First-principles data

L12 NbRu<sub>3</sub>, (311) surface plane, film 7.0 angstroms in thickness | DFT-PBEsol | surface energy: 3.10 J/m2